Task: estimate the PET-OMat-S (machine-learned potential) result for the point defect Se_S in a sheet of HfS2 (1/24 substitution).
Answer: ΔE_sub 0.36 eV

Q: What does SevenNet-l3i5 (machine-learned potential) give for the point defect Ni_Ru in TaRuCu2 (space group I4/mmm, No. 139) (1/9 substitution)?
A: The ΔE_sub is -0.24 eV.

Q: What does MS-PBEl give for Re substituting for Si in CsCl-type RuSi (space group Pm-3m) (1 in 16)?
A: The ΔE_sub is 3.84 eV.

Q: What does HSE06 give for the point defect Zn_Ga in Mg5Ga2 (space group C2/c, No. 15) (1/8 substitution)?
A: The ΔE_sub is 0.39 eV.